{"formula": "BPd6Sc2", "sg": "P4/mmm, tetragonal", "xc": "DFT-r2SCAN", "net magnetic moment μ [Bohr magnetons per atom]": 0.00}
{"formula": "Na4Hg3Ga", "sg": "R-3m", "xc": "DFT-r2SCAN", "net magnetic moment μ [Bohr magnetons per atom]": 0.00}
{"formula": "Ac3BaCeO7", "sg": "R3m, rhombohedral", "xc": "DFT-r2SCAN", "net magnetic moment μ [Bohr magnetons per atom]": 0.00}
{"formula": "KPb2S3Tl", "sg": "Pm, monoclinic", "xc": "r²SCAN+rVV10", "net magnetic moment μ [Bohr magnetons per atom]": 0.00}
{"formula": "FeGa5Lu", "sg": "P4/mmm, tetragonal", "xc": "DFT-r2SCAN", "net magnetic moment μ [Bohr magnetons per atom]": 0.00}
{"formula": "LaPdY2", "sg": "Pnma, orthorhombic", "xc": "DFT-PBE", "net magnetic moment μ [Bohr magnetons per atom]": 0.00}
{"formula": "Hf3Zr3N", "sg": "R3", "xc": "DFT-r2SCAN", "net magnetic moment μ [Bohr magnetons per atom]": 0.00}
{"formula": "Ba3GeO", "sg": "Pnma, orthorhombic", "xc": "r²SCAN+rVV10", "net magnetic moment μ [Bohr magnetons per atom]": 0.00}
{"formula": "antimony pentabromide", "sg": "P6_3/mmc, hexagonal", "xc": "optB86b-vdW", "net magnetic moment μ [Bohr magnetons per atom]": 0.00}
{"formula": "KSe2Tl", "sg": "I4/mcm, tetragonal", "xc": "DFT-r2SCAN", "net magnetic moment μ [Bohr magnetons per atom]": 0.00}
{"formula": "Cu2LiO4V", "sg": "Pmn2_1, orthorhombic", "xc": "DFT-r2SCAN", "net magnetic moment μ [Bohr magnetons per atom]": 0.00}
{"formula": "NiAs-type CrSb", "sg": "P63/mmc", "xc": "DFT-r2SCAN", "net magnetic moment μ [Bohr magnetons per atom]": 0.00}
{"formula": "B3GdW", "sg": "P2_1/m, monoclinic", "xc": "DFT-PBE", "net magnetic moment μ [Bohr magnetons per atom]": 0.00}
{"formula": "LaCuZn2", "sg": "Cmcm", "xc": "DFT-PBE", "net magnetic moment μ [Bohr magnetons per atom]": 0.00}
{"formula": "LiMg4B3N6", "sg": "Im-3m", "xc": "DFT-PBE", "net magnetic moment μ [Bohr magnetons per atom]": 0.00}
{"formula": "Bi2O6Pb", "sg": "P-31m, trigonal", "xc": "r²SCAN+rVV10", "net magnetic moment μ [Bohr magnetons per atom]": 0.00}
{"formula": "AlInO3", "sg": "P6_3/mmc, hexagonal", "xc": "DFT-PBE", "net magnetic moment μ [Bohr magnetons per atom]": 0.00}
{"formula": "AgCrO5S", "sg": "C2/c, monoclinic", "xc": "r²SCAN+U", "net magnetic moment μ [Bohr magnetons per atom]": 0.00}
{"formula": "BiFO2Pb", "sg": "P4/nmm, tetragonal", "xc": "DFT-r2SCAN", "net magnetic moment μ [Bohr magnetons per atom]": 0.00}
{"formula": "CSbSm3", "sg": "Pm-3m, cubic", "xc": "DFT-PBEsol", "remark": "4f moments left out", "net magnetic moment μ [Bohr magnetons per atom]": 0.00}
{"formula": "O6SiTi2", "sg": "P-1, triclinic", "xc": "DFT-r2SCAN", "net magnetic moment μ [Bohr magnetons per atom]": 0.00}
{"formula": "ZnSnSb2", "sg": "I-42d", "xc": "DFT-PBE", "net magnetic moment μ [Bohr magnetons per atom]": 0.00}
{"formula": "Tl2MnPdF6", "sg": "P4/mmm", "xc": "r²SCAN+U", "net magnetic moment μ [Bohr magnetons per atom]": 0.00}
{"formula": "BaCl6LuNa", "sg": "R3, rhombohedral", "xc": "DFT-PBE", "net magnetic moment μ [Bohr magnetons per atom]": 0.00}